Calculated properties

## AgCuZnGeSe4 (space group I-4)
HSE06 results
calculated band gap: 1.25 eV

## V24Si24SbAs22Te (space group No. 99)
r2SCAN results
density: 6.06 g/cm³
energy above competing phases: 37 meV/atom
cohesive energy: 4.48 eV/atom
states at Fermi level: 0.17 per eV per atom

## WPbTe3 (space group No. 2)
r2SCAN+rVV10 results
elongation of the equilibrium shape: 1.16
flatness of the equilibrium shape: 2.6
share of the equilibrium shape on its main form of face: 60 %
mean surface energy of the equilibrium shape: 0.31 J/m²
formation energy of a 5 nm particle: -0.138 eV per atom

## CuKCO3 (space group No. 64)
r2SCAN results
volume: 13.7 Å³ per atom